DFT results

We ran r²SCAN on monoclinic Cu$_2$MgSiSe$_3$S in #8 and found that its gap slope with pressure is 70.4 meV/GPa, its calculated gap slope with log volume is -4.91 eV, its calculated least direct gap slope with log volume is -4.91 eV and its hydrostatic bulk modulus is 69.7 GPa.

We ran r²SCAN on tetragonal Na$_5$Nd$_4$Si$_4$O$_{16}$F in #82 (remark: 4f levels left out) and found that its gap slope with pressure is 62.7 meV/GPa, its calculated gap slope with log volume is -6.37 eV, its calculated least direct gap slope with log volume is -6.35 eV and its hydrostatic bulk modulus is 102 GPa.

We ran r²SCAN+rVV10 on C13H22SSi2 in P-1 and found that its gap slope with pressure is -119 meV/GPa, its calculated gap slope with log volume is 0.88 eV, its calculated least direct gap slope with log volume is 0.74 eV and its hydrostatic bulk modulus is 7.4 GPa.

When triclinic C$_{15}$H$_{13}$BrN$_2$ in #2 is calculated with r²SCAN+rVV10, the gap slope with pressure is -118 meV/GPa, the calculated gap slope with log volume is 1.24 eV, the calculated least direct gap slope with log volume is 1.17 eV and the hydrostatic bulk modulus is 10.5 GPa.

When CoO₄Ta in P2/c is calculated with r²SCAN+U, the gap slope with pressure is 5.9 meV/GPa, the calculated gap slope with log volume is -1.35 eV, the calculated least direct gap slope with log volume is -1.72 eV and the hydrostatic bulk modulus is 230 GPa.

We ran r²SCAN on orthorhombic LaRhS$_3$ in #62 and found that its gap slope with pressure is -5.4 meV/GPa, its calculated gap slope with log volume is 0.53 eV, its calculated least direct gap slope with log volume is 0.51 eV and its hydrostatic bulk modulus is 98.4 GPa.

We ran r²SCAN+U on monoclinic CaLa$_3$Ti$_4$O$_{12}$ in #6 and found that its gap slope with pressure is 0.5 meV/GPa, its calculated gap slope with log volume is -0.09 eV, its calculated least direct gap slope with log volume is -0.24 eV, its log moment slope with log volume is 0.55 and its hydrostatic bulk modulus is 177 GPa.

When orthorhombic EuB$_2$O$_4$ (europium(II) metaborate) in #60 is calculated with r²SCAN, the gap slope with pressure is 31.2 meV/GPa, the calculated gap slope with log volume is -1.92 eV, the calculated least direct gap slope with log volume is -1.92 eV, the log moment slope with log volume is 0.00 and the hydrostatic bulk modulus is 61.5 GPa.

When monoclinic CaWSbO$_6$ in #15 is calculated with r²SCAN+U, the gap slope with pressure is -6.3 meV/GPa, the calculated gap slope with log volume is 0.58 eV, the calculated least direct gap slope with log volume is -0.04 eV, the log moment slope with log volume is 0.19 and the hydrostatic bulk modulus is 91.6 GPa.

We ran r²SCAN on SrCu2SiSe4 in I222 and found that its gap slope with pressure is -132 meV/GPa, its calculated gap slope with log volume is 4.07 eV, its calculated least direct gap slope with log volume is 4.07 eV and its hydrostatic bulk modulus is 30.8 GPa.

We ran r²SCAN on Sr6Sn2N in P-3m1 and found that its gap slope with pressure is 43.2 meV/GPa, its calculated gap slope with log volume is -1.33 eV, its calculated least direct gap slope with log volume is 0.52 eV, its log moment slope with log volume is 0.06 and its hydrostatic bulk modulus is 30.8 GPa.

We ran r²SCAN on orthorhombic Ba$_5$Ta$_2$O$_{10}$ in #36 and found that its gap slope with pressure is -45.8 meV/GPa, its calculated gap slope with log volume is 3.25 eV, its calculated least direct gap slope with log volume is 2.65 eV and its hydrostatic bulk modulus is 70.8 GPa.